Calculated properties

[r2SCAN+D3(BJ)] La10Ag8ZnCu [I4/mmm, #139] (remark: doubtful: it includes the strain energy of another functional's geometry): energy of mixing from La5Ag4Cu and La5Ag4Zn in the P4/mmm structure = 3.125 meV/atom